Computed values

According to PBE, Sn2Ge3Si7 (Cm) has a V/N of 23.5 Å³ per atom. At the SCAN level, rock-salt MgSe (Fm-3m) shows a V/N of 20.4 Å³ per atom.